Formula  System  Functional  Remark  Shift in the O K-edge absorption threshold with respect to the same atom without the defect [eV]  ΔE_centroid (O K-edge XAS, relative to the same atom without the defect) [eV]
amorphous In-Ga oxide (In:Ga = 2:1)  O atom (of a hydroxyl; neighbours Ga at 1.95 Å (which has 5 O), Ga at 2.03 Å (6 O), In at 2.32 Å (5 O); H at 0.994 Å; 0.99 Å from the defect) at interstitial H (charge +1; as a hydroxyl; nearest metals Ga at 2.5 Å, Ga at 2.6 Å, Ga at 2.6 Å, In at 2.8 Å and In at 2.9 Å)  LAK with a full core hole on r²SCAN geometries  such values missed their lab check; a learned potential made the glass  2.01  1.27
a-InGaZnO (In:Ga:Zn = 5:1:6)  O atom (neighbours Zn at 1.95 Å (which has 4 O), Zn at 1.98 Å (4 O), In at 2.13 Å (5 O), Zn at 2.21 Å (4 O); 2.35 Å from the defect) at an O vacancy (charge +2; the missing O was bonded to 2 In and 2 Zn; nearest metals In at 2.2 Å, Zn at 2.5 Å, Zn at 2.5 Å, Zn at 2.9 Å and Zn at 3.2 Å)  r²SCAN with a full core hole  such values missed their lab check; a learned potential made the glass; includes a lasting rearrangement of the glass  -0.43  -0.59
a-InGaZnO (In:Ga:Zn = 1:3:2)  O atom (of a hydroxyl; neighbours Ga at 1.95 Å (which has 4 O), Zn at 2.00 Å (5 O), Zn at 2.22 Å (4 O); H at 1.003 Å; 1.0 Å from the defect) at interstitial H (charge +1; as a hydroxyl; nearest metals Ga at 2.3 Å, Zn at 2.4 Å, Zn at 2.5 Å, Zn at 2.7 Å and Ga at 2.9 Å)  r²SCAN with a full core hole  such values missed their lab check; a learned potential made the glass; includes a lasting rearrangement of the glass  1.56  1.31
amorphous In-Ga-Zn oxide (In:Ga:Zn = 3:2:1)  O atom (neighbours Ga at 1.86 Å (which has 4 O), Zn at 1.92 Å (4 O), In at 2.15 Å (5 O); 2.91 Å from the defect) at an O vacancy (charge 0; the missing O was bonded to 3 In; nearest metals In at 1.7 Å, In at 2.0 Å, In at 2.3 Å, Ga at 3.0 Å and Ga at 3.5 Å)  r²SCAN with a full core hole  such values missed their lab check; a learned potential made the glass  -0.50  0.11
amorphous In-Zn oxide (In:Zn = 1:1)  O atom (neighbours Zn at 2.02 Å (which has 4 O), In at 2.12 Å (5 O), In at 2.16 Å (5 O), Zn at 2.26 Å (4 O); 1.61 Å from the defect) at an O vacancy (charge +2; the missing O was bonded to 2 In and 2 Zn; nearest metals Zn at 2.1 Å, Zn at 2.2 Å, In at 2.3 Å, In at 2.8 Å and In at 3.3 Å)  r²SCAN with a full core hole  such values missed their lab check; a learned potential made the glass  0.12  -0.30
amorphous In-Ga-Zn oxide (In:Ga:Zn = 2:3:1)  O atom (neighbours Ga at 1.80 Å (which has 4 O), In at 2.09 Å (5 O), In at 2.15 Å (5 O); 3.24 Å from the defect) at an O vacancy (charge +2; the missing O was bonded to 2 Ga and 1 Zn; nearest metals Ga at 1.7 Å, Ga at 2.3 Å, Zn at 2.5 Å, Ga at 3.4 Å and Zn at 3.7 Å)  r²SCAN with a full core hole  such values missed their lab check; a learned potential made the glass; includes a lasting rearrangement of the glass  -1.03  -0.05
amorphous gallium zinc oxide with an atomic Ga:Zn ratio of 1:1  O atom (of a hydroxyl; neighbours Ga at 1.86 Å (which has 4 O), Zn at 1.95 Å (4 O); H at 0.973 Å; 0.97 Å from the defect) at interstitial H (charge +1; as a hydroxyl; nearest metals Ga at 2.4 Å, Zn at 2.6 Å, Zn at 2.9 Å, Ga at 3.2 Å and Zn at 3.2 Å)  r²SCAN with half a core hole  such values missed their lab check; a learned potential made the glass; includes a lasting rearrangement of the glass  2.35  1.35
amorphous In-Ga oxide (In:Ga = 1:5)  O atom (neighbours Ga at 1.83 Å (which has 4 O), Ga at 1.86 Å (4 O), In at 2.27 Å (5 O); 3.31 Å from the defect) at an O vacancy (charge 0; the missing O was bonded to 3 Ga; nearest metals Ga at 1.7 Å, Ga at 2.2 Å, Ga at 2.2 Å, Ga at 3.4 Å and Ga at 3.5 Å)  r²SCAN with half a core hole  such values missed their lab check; a learned potential made the glass; includes a lasting rearrangement of the glass  -0.47  -0.60
amorphous In-Ga oxide (In:Ga = 1:1)  O atom (neighbours Ga at 2.01 Å (which has 5 O), In at 2.12 Å (5 O), In at 2.16 Å (5 O), In at 2.32 Å (5 O); 2.4 Å from the defect) at an O vacancy (charge +2; the missing O was bonded to 1 In and 2 Ga; nearest metals Ga at 1.9 Å, Ga at 2.1 Å, In at 2.4 Å, In at 3.4 Å and In at 3.6 Å)  r²SCAN with half a core hole  such values missed their lab check; a learned potential made the glass  0.59  -0.14
amorphous indium gallium oxide with an atomic In:Ga ratio of 1:2  O atom (neighbours Ga at 1.78 Å (which has 4 O), In at 1.97 Å (4 O); 2.92 Å from the defect) at an O vacancy (charge 0; the missing O was bonded to 2 In and 1 Ga; nearest metals In at 1.8 Å, Ga at 1.8 Å, In at 2.5 Å, Ga at 3.6 Å and Ga at 3.6 Å)  LAK with a full core hole on r²SCAN geometries  such values missed their lab check; a learned potential made the glass  -0.48  0.25
a-InGaZnO (In:Ga:Zn = 2:1:2)  O atom (neighbours Ga at 1.89 Å (which has 5 O), Zn at 2.07 Å (3 O), Zn at 2.07 Å (4 O), Zn at 2.12 Å (5 O), Zn at 2.32 Å (4 O); 3.16 Å from the defect) at an O vacancy (charge 0; the missing O was bonded to 1 Ga and 3 Zn; nearest metals Zn at 1.2 Å, Ga at 1.9 Å, Zn at 2.3 Å, Zn at 2.6 Å and Zn at 3.6 Å)  LAK with a full core hole on r²SCAN geometries  such values missed their lab check; a learned potential made the glass  -0.07  -0.11
amorphous In-Ga-Zn oxide (In:Ga:Zn = 2:1:3)  O atom (neighbours Ga at 1.79 Å (which has 4 O), In at 2.13 Å (5 O), In at 2.17 Å (4 O); 2.68 Å from the defect) at an O vacancy (charge 0; the missing O was bonded to 1 In, 2 Ga and 1 Zn; nearest metals Ga at 1.5 Å, In at 1.9 Å, Zn at 2.0 Å, Ga at 2.4 Å and In at 3.2 Å)  LAK with a full core hole on r²SCAN geometries  such values missed their lab check; a learned potential made the glass  -0.08  -0.37
a-InGaZnO (In:Ga:Zn = 4:2:3)  O atom (of a hydroxyl; neighbours Zn at 1.97 Å (which has 4 O), In at 2.11 Å (5 O); H at 0.967 Å; 0.97 Å from the defect) at interstitial H (charge +1; as a hydroxyl; nearest metals Zn at 2.5 Å, In at 2.6 Å, Ga at 2.6 Å, In at 3.3 Å and Ga at 3.4 Å)  r²SCAN with a full core hole  such values missed their lab check; a learned potential made the glass; includes a lasting rearrangement of the glass  1.29  0.76
amorphous Ga-Zn oxide (Ga:Zn = 2:1)  O atom (of a hydroxyl; neighbours Ga at 1.89 Å (which has 4 O), Ga at 2.14 Å (5 O); H at 0.979 Å; 0.98 Å from the defect) at interstitial H (charge +1; as a hydroxyl; nearest metals Ga at 2.3 Å, Ga at 2.6 Å, Ga at 2.7 Å, Ga at 3.1 Å and Ga at 3.3 Å)  LAK with a full core hole on r²SCAN geometries  such values missed their lab check; a learned potential made the glass; includes a lasting rearrangement of the glass  1.18  0.71
low-density a-InGaZnO4 (ρ = 5.53 g/cm³)  O atom (of a hydroxyl; neighbours In at 2.18 Å (which has 5 O), In at 2.30 Å (5 O), In at 2.35 Å (6 O); H at 0.977 Å; 0.98 Å from the defect) at interstitial H (charge +1; as a hydroxyl; nearest metals In at 2.6 Å, In at 2.6 Å, In at 2.7 Å, Ga at 2.8 Å and Ga at 2.8 Å)  r²SCAN with half a core hole  such values missed their lab check; a learned potential made the glass; includes a lasting rearrangement of the glass  2.02  1.39
a-InGaZnO (In:Ga:Zn = 1:2:1)  O atom (neighbours Ga at 1.83 Å (which has 4 O), Ga at 1.85 Å (5 O), Zn at 1.97 Å (4 O), Ga at 2.31 Å (4 O); 3.03 Å from the defect) at an O vacancy (charge 0; the missing O was bonded to 1 In and 2 Ga; nearest metals Ga at 1.5 Å, Ga at 1.6 Å, In at 2.3 Å, Zn at 2.9 Å and Zn at 2.9 Å)  r²SCAN with half a core hole  such values missed their lab check; a learned potential made the glass  -0.43  0.02